HfSiO4 in P-6m2, No. 187, under biaxial strain of -1.5% in the (0001) plane by PBEsol → hole mass (harmonic mean over directions) 1.923 m_e, energy relative to the unstrained cell 4.650 meV/atom, mean in-plane stress, positive in tension -2.035 GPa
Al3PAs2 in P3m1, No. 156 by PBE → hole mass (harmonic mean over directions) 0.265 m_e, shear modulus (Hill average) 41.89 GPa, Young's modulus (Hill average) 105.3 GPa, elastic constant C11 135.6 GPa, elastic constant C12 44.50 GPa
Si5GeN8 in Pm, No. 6, uniaxially strained by +1.5% along [100], zero transverse strain by GFN1-xTB (tight binding) → hole mass (harmonic mean over directions) 1.699 m_e
Cu2InGaO4 in P-3m1, No. 164 by r2SCAN (remark: doubtful) → hole mass (harmonic mean over directions) 3.085 m_e
Ba2TiZrO6 in P4/mmm, No. 123, uniaxially strained by +2% along [100] by PBEsol+U (remark: doubtful) → hole mass (harmonic mean over directions) 1.284 m_e
Ca2Mg4AsBi3 in Cm by PBE+D3(BJ) → hole mass (harmonic mean over directions) 0.111 m_e
Al2PAs in Cm, No. 8 by r2SCAN → hole mass (harmonic mean over directions) 0.318 m_e
YScAlN3 in P3m1, No. 156 by r2SCAN → hole mass (harmonic mean over directions) 0.440 m_e
ScInAl2O6 in R3, No. 146, uniaxially strained by -4.5% along [0001] by WC → hole mass (harmonic mean over directions) 0.878 m_e
InGa2AlO6 in R3, No. 146 by LDA (remark: doubtful) → hole mass (harmonic mean over directions) 1.473 m_e
Ge3SiO8 in C2/m, No. 12, uniaxially strained by -1.6% along [001] by r2SCAN → hole mass (harmonic mean over directions) 1.309 m_e, energy relative to the unstrained cell 1.746 meV/atom, uniaxial stress, positive in tension -3.918 GPa
Ga2AlN3 in Cm, No. 8 by PBEsol → hole mass (harmonic mean over directions) 0.615 m_e
MgZnO2 in P-4m2, No. 115, under biaxial strain of -0.8% in the (110) plane by r2SCAN → hole mass (harmonic mean over directions) 0.903 m_e, energy relative to the unstrained cell 0.539 meV/atom, mean in-plane stress, positive in tension -0.875 GPa
InGa3Se4 in Cm, No. 8 by optB88-vdW → hole mass (harmonic mean over directions) 0.197 m_e
GaAlO3 in R3m, No. 160 by PBEsol → hole mass (harmonic mean over directions) 0.800 m_e
LiBiI4 in Imma, No. 74 by PBE+D3(BJ) (remark: doubtful) → hole mass (harmonic mean over directions) 0.787 m_e
W2Mo2STe7 in Pm, +2% uniaxial strain along [100], other dimensions held by r2SCAN → hole mass (harmonic mean over directions) 1.621 m_e
In2SiF6 in Fm-3m by SCAN (remark: doubtful) → hole mass (harmonic mean over directions) 2.110 m_e
Ga5P4As in I-4 by WC → hole mass (harmonic mean over directions) 0.185 m_e
Pb3HfZr2O9 in Cmmm, No. 65 by mBJ (remark: doubtful) → hole mass (harmonic mean over directions) 0.639 m_e
NaCl-type AgCl, uniaxially strained by +1.5% along [110] by rSCAN (remark: doubtful) → hole mass (harmonic mean over directions) 0.682 m_e
InSe, nanosheet, uniaxially strained by +4% along a shortest lattice vector by PBEsol → hole mass (harmonic mean over directions) 0.689 m_e, energy relative to the unstrained cell 6.796 meV/atom, uniaxial stress, positive in tension 1.072 N/m
Ga3P2As in Cc, No. 9, under biaxial strain of -1% in the (001) plane by PBE → hole mass (harmonic mean over directions) 0.157 m_e, energy relative to the unstrained cell 2.402 meV/atom, mean in-plane stress, positive in tension -1.759 GPa
SrCeO3 in P3m1 by PW91 → hole mass (harmonic mean over directions) 3.049 m_e